Calculated properties

crystal	system	theory	remark	ΔE relative to on-surface H [eV]
subsurface H_i in Mo(111)	the most weakly bound atom of an adsorbed layer of 15.5 H atoms/nm² (8 per cell), with the others left on the surface, most stable site up to 2.15 Å deep	r2SCAN+rVV10 on rescaled rev-vdW-DF2 geometries	the same calculation in rev-vdW-DF2 missed its lab check on pure metals	0.78
subsurface interstitial H under the stepped Ir(211) surface	the most weakly bound atom of an adsorbed layer of 15.1 H atoms/nm² (11 per cell), with the others left on the surface, most stable site 2.15 to 4.3 Å deep	RPBE on rescaled rev-vdW-DF2 geometries	the same calculation in rev-vdW-DF2 missed its lab check on pure metals	1.40
subsurface interstitial H in stepped Rh(211)	the most weakly bound atom of an adsorbed layer of 9.9 H atoms/nm² (7 per cell), with the others left on the surface, most stable site up to 2.15 Å deep	r2SCAN+rVV10 on rescaled rev-vdW-DF2 geometries	the same calculation in rev-vdW-DF2 missed its lab check on pure metals; the slab may have a lower magnetic state	0.62